First-principles data

When neutral antisite In on the Gd sublattice (InGd) (site 1 of 2) in Gd3 In1 O6 [No. 36] (40-atom supercell, referenced to the pure elements) is calculated with DFT-r2SCAN (remark: doubtful: it includes the strain energy of another functional's geometry), the defect formation energy is 5.59 eV.
When a neutral Fe vacancy in Ba2FeTaO6 [Fm-3m] (40-atom cell, from the pure elements) is calculated with DFT-r2SCAN (remark: not the ground state), the defect formation energy is 8.33 eV.
We ran N12 on a neutral C interstitial (C_i) in Pd4 W1 [No. 166] (35-atom supercell, referenced to the pure elements) (remark: doubtful: it includes the strain energy of another functional's geometry) and found that its defect formation energy is 0.91 eV.
We ran DFT-r2SCAN on a neutral Nb-on-Sn antisite in TiNbSn4 [I4/mcm] (24-atom cell, from the pure elements) and found that its defect formation energy is 1.09 eV.